Simulation summary

Crystal; Symmetry; Case; Theory; Remark; Result
indium gallium zinc oxide; #160; Ti substitutional on Ga (Ti_Ga); r²SCAN; -; net atomic charge of Ti from Bader analysis, defect charge state +1 2.31 e
a-SiO₂ with a surface OH coverage of 4.1 per nm²; -; "reaction O-H* + Ru(chd)(CO)3 → O-Ru(CO)3(chd·H)* (Ru(chd)(CO)3 = tricarbonyl(1,3-cyclohexadiene)ruthenium) at a full inhibitor layer of bis(dimethylamino)dimethylsilane (bound by SiMe2(NMe2)2 + H* → SiC4H12N* + C2H7N; 2.1 per nm²), less one molecule per cell,, supercell area of 1.45 nm²"; optB88-vdW//r2SCAN+rVV10; "not checked against measurements; one patch of a glass that a learned potential made; the reference layer relaxed to a lower form; the slab has a lower form"; reaction energy with the products still adsorbed, referenced to the separated reactants -0.42 eV